Crystal & Space group & System & Method & Remark & Result \\
\hline
monoclinic Al2Zn3Ag2 & C2/m, monoclinic & - & r2SCAN & - & near-Fermi-level density of states (DOS, window half-width ≈ 0.4 eV) 0.294 states/eV per atom \\
monoclinic SrAsP2 & Cm, monoclinic & - & LDA & - & formation enthalpy -0.7 eV per atom \\
ordered PdTeSe0.5S0.5 & - & Br_{Se} in a sheet, 1/4 substitution & rVV10 & - & near-Fermi-level density of states (DOS, window half-width ≈ 0.4 eV) 0.529 states/eV per atom \\
hexagonal Al3IrMg2(10-10) surface & P63/mmc, hexagonal & 4.5-Å-thick slab & HSE06 & doubtful: it includes the strain energy of another functional's geometry & E_surf 1.1 J/m^2 \\
tetragonal AgAu4La2Ge3 & P-4m2, tetragonal & V_{Ge}^0 (5-fold site), pure-element reservoirs, 30-atom supercell & r2SCAN-L & doubtful: it includes the strain energy of another functional's geometry & ΔEf 0.1 eV \\
Hf2AsP & P63/mmc & neutral As vacancy, 32-atom cell, from the pure elements & SevenNet-l3i5 (machine-learned potential) & - & ΔEf 3.4 eV \\
K5F4Cl & R-3m & Sr substituting for K (site 2 of 3), 1 in 15 & r2SCAN+SOC & - & computed largest energy gap near the Fermi level 5.365 eV; computed electronic gap between occupied and empty levels 0.000 eV \\
cubic RhMoZrHf & F-43m, cubic & Rh_{Zr}^0, pure-element reservoirs, 32-atom supercell & r2SCAN+SOC & - & ΔEf 0.8 eV \\
triclinic Pd2F5 & P-1, triclinic & O_{F} (site 2 of 3), 1/20 substitution & r2SCAN & - & near-Fermi-level density of states (DOS, window half-width ≈ 0.4 eV) 0.483 states/eV per atom \\
orthorhombic CoTaTe5 & Cmcm, orthorhombic & isolated sheet, 1L & PBEsol+DMFT & - & maximum long-time d-shell magnetic moment in the paramagnetic phase 0.143 μ_B; largest unscreened (instantaneous) d-shell local moment 1.324 μ_B; quasi-particle mass in units of the bare band mass 1.112 \\
orthorhombic CoTiAs & Pnma, orthorhombic & Zr_{Ti}, 1/8 substitution & PBEsol & - & substitutional energy -0.1 eV \\
MoSi2-type PdTi2 & I4/mmm, tetragonal & Ir_{Ti}, 1/18 substitution & OFR2 & doubtful: it includes the strain energy of another functional's geometry & substitutional energy -0.2 eV \\
cubic PbF3 & Fm-3m, cubic & - & PET-MAD-S 1.6 (machine-learned potential) & - & mean atomic volume 23 Å^3/atom \\
orthorhombic ordered Cd0.375Hg0.375Zn0.25Se & Cmm2, orthorhombic & V_{Se}^0 (next to 3 Hg and 1 Zn), pure-element reservoirs, 32-atom supercell & r2SCAN+D3(BJ) & doubtful: it includes the strain energy of another functional's geometry & ΔEf 2.0 eV \\
Ag2RhMg3 & - & (101)-oriented film, about 9 Å thick, orientation given in the ordered crystal's axes, with gold in place of the outermost silver & r2SCAN & - & WF 3.9 eV \\
Mn10B4GaGe & I422 & - & LDA & - & magnetic moment per atom 1.0 μB per atom \\
hexagonal AuTi4C2As & P-6m2, hexagonal & Cu_{Au}, 1/4 substitution & vdW-DF-cx & - & near-Fermi-level density of states (DOS, window half-width ≈ 0.4 eV) 0.661 states/eV per atom \\
monoclinic Mg2HgTeSSe & Pm, monoclinic & - & PBEsol & - & crystal density 4.847 g/cm³; nearest-neighbor distance averaged over all atoms 2.567 Å; mean interatomic distance between sulfur and its 4 nearest neighbouring atoms 2.504 Å; mean interatomic distance between tellurium and its 4 nearest neighbouring atoms 2.758 Å \\
tetragonal NbEuNaKO5 & P4/nmm, tetragonal & Sn_{Nb}, 1/4 substitution & r2SCAN & - & substitutional energy 6.7 eV \\
tetragonal CoWZrSi2(100) surface & I-4m2, tetragonal & 7.5-Å-thick slab & rVV10 & doubtful: it includes the strain energy of another functional's geometry & E_surf 2.1 J/m^2 \\
orthorhombic SiSSe & Cmmm, orthorhombic & Sb_{Si}, 1/8 substitution & rVV10 & doubtful & total spin moment ms of the cell 0.097 μ_B; largest on-site spin moment 0.016 μ_B \\
tetragonal PtCoCa2N & P4/mmm, tetragonal & V_{Co}^0, cell size N_atoms = 30 & r2SCAN & doubtful & mean outward relaxation of the nearest neighbours around the defect -0.042 Å; largest displacement of a host atom 0.062 Å \\
tetragonal MgSO4 & I-4, tetragonal & Se_{S}, 1/4 substitution & r2SCAN & - & absorption edge at α = 10 μm⁻¹ 6.977 eV; reflectance R at λ = 589 nm 3.496 %; real part of the complex refractive index at 589 nm 1.460; extinction coefficient κ (λ = 589 nm) 0.000; real part of the complex refractive index at 193 nm 1.635; extinction coefficient κ (λ = 193 nm) 0.001 \\
tetragonal CuPt2Ti(100) surface & I4/mmm, tetragonal & 7.8-Å-thick slab & EAM (force field) & - & E_surf 2.1 J/m^2 \\